DFT results

At the r²SCAN+rVV10 level, a slab model of the tetragonal Hf0.5Zr0.5O2 (101) surface (P42/nmc, free-standing, 6 cation layers) (indexed on a 3.6 × 3.6 × 5.2 Å cell, Hf and Zr in alternate planes, with 2 H2O taken up on each face, doped with 2 Gd for Hf and 1 O vacancy per 45 Å² cell, dopants in the second cation layer at the face with the higher vacuum level before doping) (remark: not checked against measurements; includes a lasting rearrangement of the host; includes a move of the O vacancy to the surface) shows an E_sol vs. Gd2O3 (bixbyite, consumed) and HfO2 (monoclinic, released) of -0.463 eV per Gd.
According to r²SCAN+rVV10, a slab model of the monoclinic ZrO2 (111) surface (P21/c, free-standing, 6 cation layers) (bare, doped with 2 Gd for Zr and 1 O vacancy per 49 Å² cell, dopants in the middle layers) (remark: not checked against measurements) has an E_sol vs. Gd2O3 (bixbyite, consumed) and ZrO2 (monoclinic, released) of 0.647 eV per Gd and a magnitude of the doping-induced change in the vacuum-level step of 0.25 eV.
According to r²SCAN on r²SCAN+rVV10 geometries, a slab model of the monoclinic HfO2 (111) surface (P21/c, free-standing, 6 cation layers) (bare, doped with 2 Gd for Hf and 1 O vacancy per 49 Å² cell, dopants in the middle layers) (remark: not checked against measurements) has an E_sol vs. Gd2O3 (bixbyite, consumed) and HfO2 (monoclinic, released) of 0.741 eV per Gd and a magnitude of the doping-induced change in the vacuum-level step of 0.24 eV.
At the r²SCAN on r²SCAN+rVV10 geometries level, a free-standing (111) film of 6 cation layers cut from cubic (fluorite, Fm-3m) CeO2 (1×2 cell, bare, doped with 2 Gd for Ce and 1 O vacancy per 102 Å² cell, dopants in the outermost cation layer) (remark: not checked against measurements) shows a solution energy (taking up bixbyite Gd2O3 and giving off fluorite CeO2) of 0.236 eV per Gd and a ΔE_vac(doped) − ΔE_vac(undoped) with ΔE_vac taken as dopant-side face minus far face of -0.31 eV.